DFT results

formula	symmetry	case	theory	remark	result	measured
ordered PbZr$_{0.5}$Ti$_{0.5}$O$_{3}$	R3m	In dopant on a Pb site (InPb), substitutional site 3a, coordination number 9 with O ligands, mean bond length at the site 2.77 Å	HSE06	the host's gap is unsure; not checked against measurements	(+1/-1) transition level above the valence band 2.15 eV; (+1/-1) transition level below the conduction band 1.78 eV	-
C substituting for S in free-standing monolayer 1T-SnS$_{2}$	-	-	rev-vdW-DF2	the same atoms are lower as another defect; such values missed their lab check	(+1/0) donor level above the valence band 0.93 eV; (+1/0) donor level below the conduction band 0.56 eV; ε(+1/0) − E$_{vac}$ -6.02 eV	-
Dy2O3	Ia-3	As on Dy's site, on the 8a site with 6 O neighbours at a mean 2.28 Å	r2SCAN with HSE06 band edges	the host's gap may be too narrow; 4f levels left out	(+2/0) transition level above the valence band 2.46 eV; (+2/0) transition level below the conduction band 2.99 eV; (0/-2) transition level above the valence band 4.37 eV; (0/-2) transition level below the conduction band 1.08 eV	-
4H-SiC	P63mc	Ru on Si's site, on the 2b site with 4 C neighbours at a mean 1.89 Å	r2SCAN with HSE06 band edges	less sure for a partly filled d or f shell; the host's gap may be too narrow	(+1/0) donor level above the valence band 0.92 eV; (+1/0) donor level below the conduction band 2.22 eV; (0/-1) acceptor level above the valence band 2.82 eV; (0/-1) acceptor level below the conduction band 0.31 eV	-
diamond-cubic Ge	-	substitutional Ni impurity (NiGe), net magnetization 1 μB (q = -1), 2 μB (q = -2)	DD-r2SCAN	the spin is unsure	(-1/-2) double acceptor level above the valence band 0.39 eV; (-1/-2) double acceptor level below the conduction band 0.31 eV	Ge (Fd-3m): defect level above the valence band = 0.22 eV (for Ni, double acceptor, first ionization), defect level below the conduction band = 0.303 eV (for Ni, substitutional double acceptor, -/2-, n-type, Arrhenius activation energy, DLTS)
Si2ON2	Cmc21	Co on Si's site	DD-RSH-CAM	less sure for a partly filled d or f shell; the host's gap may be too wide; this method missed its lab check	(+1/0) donor level above the valence band 1.28 eV; (+1/0) donor level below the conduction band 6.82 eV; (0/-1) acceptor level above the valence band 2.05 eV; (0/-1) acceptor level below the conduction band 6.06 eV; (-1/-2) double acceptor level above the valence band 4.46 eV; (-1/-2) double acceptor level below the conduction band 3.64 eV	-
2H-WS2	P63/mmc	Zn on W's site	G₀W₀@r2SCAN + r2SCAN+rVV10 relaxation energies	a lower state may be missing; a doubtful quasiparticle; not converged with the cell's size; not checked against measurements	(-1/-2) double acceptor level above the valence band 1.15 eV	-
CuAu-ordered Ga$_{0.5}$Al$_{0.5}$As	P-4m2	Si dopant on an As site (SiAs), alloy with an ordered atomic arrangement	DD-RSH-CAM	may be too deep; this method missed its lab check	(0/-1) acceptor level above the valence band 0.29 eV; (0/-1) acceptor level below the conduction band 1.74 eV	-
monoclinic Ga$_{2}$O$_{3}$	-	vacancy on the O sublattice (VO), O site with 3 Ga ligands, mean bond length 1.91 Å, net spin moment 0 μB when the charge is +2 and 1 μB when it is +1, metastable geometry at charge +2	DD-r2SCAN	one charge is never the lowest (negative U)	(+2/+1) double donor level above the valence band 3.83 eV; (+2/+1) double donor level below the conduction band 1.71 eV	-
O2 on Se's site in free-standing monolayer 2H-WSe2	-	-	rev-vdW-DF2	such values missed their lab check	(0/-1) acceptor level above the valence band 1.85 eV; (0/-1) acceptor level below the conduction band -0.25 eV; ε(0/-1) − E$_{vac}$ -3.47 eV	-
ordered Hf$_{0.5}$Zr$_{0.5}$O$_{2}$	Cmmm	Cr interstitial (Cr$_{\mathrm{i}}$)	r2SCAN with HSE06 band edges	a lower state may be missing; less sure for a partly filled d or f shell; the host's gap may be too narrow	(+3/+2) triple donor level above the valence band 3.50 eV; (+3/+2) triple donor level below the conduction band 1.80 eV; (+2/+1) double donor level above the valence band 4.31 eV; (+2/+1) double donor level below the conduction band 0.99 eV; (+1/0) donor level above the valence band 4.58 eV; (+1/0) donor level below the conduction band 0.72 eV	-
β-Si$_{3}$N$_{4}$	-	Ag interstitial (Ag$_{\mathrm{i}}$)	r2SCAN with HSE06 band edges	a lower state may be missing; less sure for a partly filled d or f shell; the host's gap may be too narrow	(-1/-3) transition level above the valence band 5.32 eV; (-1/-3) transition level below the conduction band 0.44 eV	-
wurtzite GaN	P6$_{3}$mc	H–Sc defect pair (H$_{\mathrm{i}}$–Sc$_{\mathrm{Ga}}$), net magnetization 1 μB (q = 0), 0 μB (q = -1)	r2SCAN	one charge is never the lowest (negative U); the pair isn't bound at some charges; this method missed its lab check	(0/-1) acceptor level above the valence band 1.09 eV; (0/-1) acceptor level below the conduction band 1.27 eV	-
single In impurity atom in H-free SiOC glass with 9% C	-	most stable site in each amorphous cell, cell-averaged	PBEsol on r2SCAN geometries	not checked against measurements; the glass is a bond-switching model; charge or spin leaves the guest in some cells	(+1/0) donor level above the valence band 3.65 eV	-
B4 ZnO	-	Si dopant on an O site (SiO)	HSE06 + a hydrogenic model with r2SCAN's band mass	the host's gap may be too narrow	(+2/+1) double donor level above the valence band 2.41 eV; (+2/+1) double donor level below the conduction band 0.13 eV; (+1/0) donor level above the valence band 2.51 eV; (+1/0) donor level below the conduction band 0.03 eV	-
ZnTe	F-43m	Ga on Zn's site	HSE06	spin-orbit coupling matters here, and is left out; this method missed its lab check	(+1/-1) transition level above the valence band 1.79 eV; (+1/-1) transition level below the conduction band 0.54 eV	-
monoclinic HfO$_{2}$	P2$_{1}$/c	As dopant on an O site (AsO), O site with 3 Hf ligands, mean bond length 2.08 Å, net spin moment 0 μB when the charge is +3 and 1 μB when it is +2, metastable geometry at charge +3	HISS	it has rearranged away from the named sites; one charge is never the lowest (negative U); this method missed its lab check	(+3/+2) triple donor level above the valence band 3.19 eV; (+3/+2) triple donor level below the conduction band 3.39 eV	-
cristobalite-like GeSe2	I-42d	Mg on Ge's site	r2SCAN+rVV10 with HSE06 band edges + a polaron self-interaction correction	a charge may not be stable	(0/-1) acceptor level above the valence band 0.91 eV; (0/-1) acceptor level below the conduction band 1.47 eV; (-1/-2) double acceptor level above the valence band 0.92 eV; (-1/-2) double acceptor level below the conduction band 1.45 eV	-
wurtzite AlN	P63mc	Y on Al's site next to a vacancy of Al, net spin 2 μB at charge +1 and 3 μB at charge 0, in a metastable form at charge +1	DD-r2SCAN	the same atoms are lower as another defect; may be a broken-symmetry spin state; the spin is unsure	(+1/0) donor level above the valence band 1.42 eV; (+1/0) donor level below the conduction band 5.23 eV	-
a vacancy of Pd in free-standing monolayer PdSe2 (pentagonal)	-	-	r2SCAN+rVV10+SOC	such values missed their lab check	(-1/-2) double acceptor level above the valence band 2.13 eV; (-1/-2) double acceptor level below the conduction band -0.53 eV; ε(-1/-2) − E$_{vac}$ -3.48 eV	-
N on O's site in amorphous InGaZnO4	-	at an O site originally bonded to Ga at 1.85 Å, Zn at 2.05 Å, In at 2.16 Å, In at 2.55 Å	r2SCAN	a learned potential made the glass; not checked against measurements, and a related check on crystals missed; one site in one model	(+1/-1) transition level above the valence band 0.60 eV	-
Sc atom dissolved interstitially in amorphous Si$_{3}$N$_{4}$	-	most stable site in each amorphous cell, cell-averaged	r2SCAN	not checked against measurements; a learned potential made the glass; the guest binds to a flaw of the glass in some cells	(+3/+1) transition level above the valence band 0.92 eV	-
wurtzite BeO	P63mc	Mo on Be's site	DD-RSH-CAM	less sure for a partly filled d or f shell; the host's gap may be too wide	(+3/+2) triple donor level above the valence band 2.31 eV; (+3/+2) triple donor level below the conduction band 9.36 eV; (+2/+1) double donor level above the valence band 5.20 eV; (+2/+1) double donor level below the conduction band 6.47 eV; (+1/0) donor level above the valence band 6.59 eV; (+1/0) donor level below the conduction band 5.09 eV	-
alpha-Al$_{2}$O$_{3}$	-	Al self-interstitial (Al$_{\mathrm{i}}$), energetically preferred configuration in each charge state	DD-r2SCAN	not checked against measurements	(+3/+1) transition level above the valence band 7.95 eV; pressure coefficient of the (+3/+1) charge transition level with respect to the valence band edge 27 meV/GPa; pressure coefficient of the (+3/+1) transition level relative to the conduction band, as depth below the CBM 24 meV/GPa	-
zinc-blende InSb	F-43m	As on In's site	r2SCAN+rVV10 with HSE06 band edges	an unsure finite-size correction; a charge may not be stable; a lower state may be missing; spin-orbit coupling matters here, and is left out; this method missed its lab check	(+2/+1) double donor level above the valence band 0.01 eV; (+2/+1) double donor level below the conduction band 0.35 eV	-
C on B's site beside a vacancy of N in free-standing monolayer h-BN	-	-	HSE06	such values missed their lab check	(+2/+1) double donor level above the valence band -0.73 eV; ε(+2/+1) − E$_{vac}$ -7.30 eV; (+1/0) donor level above the valence band 1.66 eV; ε(+1/0) − E$_{vac}$ -4.91 eV; (0/-1) acceptor level above the valence band 5.26 eV; ε(0/-1) − E$_{vac}$ -1.31 eV	-
α-quartz SiO$_{2}$	-	vacancy–Hf defect pair (VO–HfSi), total magnetic moment 0 μB for q = +2 and 1 μB for q = +1, metastable configuration at q = +1	DD-r2SCAN	it has rearranged away from the named sites; one charge is never the lowest (negative U); an unsure charge correction	(+2/+1) double donor level above the valence band 6.21 eV; (+2/+1) double donor level below the conduction band 4.37 eV	-
C-type Y$_{2}$O$_{3}$	-	Sb dopant on an Y site (SbY), substitutional site 8a, coordination number 6 with O ligands, mean bond length at the site 2.28 Å	G₀W₀@r2SCAN + r2SCAN relaxation energies	the host's gap may be too narrow; not converged with the cell's size; not checked against measurements	(+2/0) transition level above the valence band 3.42 eV; (0/-2) transition level above the valence band 4.91 eV	-
monoclinic ZrO$_{2}$	P2$_{1}$/c	Ba dopant on a Zr site (BaZr)	DD-RSH-CAM	-	(-1/-2) double acceptor level above the valence band 2.29 eV; (-1/-2) double acceptor level below the conduction band 4.00 eV	-
diamond cubic Si	Fd-3m	Sb on Si's site next to Se on Si's site, net spin 0 μB at charge +1 and 1 μB at charge 0	r2SCAN	it has rearranged away from the named sites; depends on the cell's size; this method missed its lab check	(+1/0) donor level above the valence band 0.68 eV; (+1/0) donor level below the conduction band 0.09 eV	-
Mg substituting for Mo in free-standing monolayer 2H-MoS$_{2}$	-	-	dielectric-dependent range-separated hybrid r2SCAN	such values missed their lab check	(-1/-2) double acceptor level above the valence band 2.49 eV; (-1/-2) double acceptor level below the conduction band 0.27 eV; ε(-1/-2) − E$_{vac}$ -4.17 eV	-
rutile SnO$_{2}$	P4$_{2}$/mnm	Ru interstitial (Ru$_{\mathrm{i}}$)	HSE06	a lower state may be missing; less sure for a partly filled d or f shell; the host's gap may be too narrow; this method missed its lab check	(+4/+3) transition level above the valence band 0.77 eV; (+4/+3) transition level below the conduction band 2.10 eV; (+3/+2) triple donor level above the valence band 1.74 eV; (+3/+2) triple donor level below the conduction band 1.13 eV	-